Calculated properties

crystal & space group & functional & unscreened plasma energy of free electrons [eV] & lowest plasmon [eV] & plasmonic quality −ε1/ε2 at 633 nm & sunlight absorbed by an opaque piece [%] & daylight through a 10 nm film [%] & mean interband ε2 from 800 to 2500 nm \\
\hline
Er3Ni6Ga2 & Im-3m & r2SCAN meta-GGA & 2.26 & 14.72 & 0.52 & 38 & 21 & 47 \\